{"compound": "CHF3 on TiN(111) capped by 1 ML O in the N lattice sites of the next layer", "system": "coverage 1.08 per nm², intact", "method": "r2SCAN+rVV10", "remark": "an idealized termination", "smallest interatomic distance between non-bonded adsorbate F and surface Ti atoms [Å]": 3.46, "largest Δd(C-F) on adsorption [Å]": 0.003, "largest Δd(C-H) on adsorption [Å]": 0.000}
{"compound": "octafluorocyclobutane adsorbed on bare Ti(0001)", "system": "coverage 0.84 per nm², intact", "method": "r2SCAN+rVV10", "remark": "the slab's magnetism is unchecked; the slab's magnetism is probably much exaggerated; at best metastable, as a reacted form is lower in r2SCAN+rVV10", "smallest interatomic distance between non-bonded adsorbate F and surface Ti atoms [Å]": 3.23}